DFT results

[r2SCAN+rVV10] Cs2(NO3)(N3) (space group Pmc21): shear modulus of elasticity = 9 GPa, Young's modulus of elasticity = 24 GPa